PBEsol predicts that a freestanding sheet of Mo2SSe2Te has an energy of mixing from Mo2S3Te and Mo2Se3Te as such sheets of 1.269 meV/atom.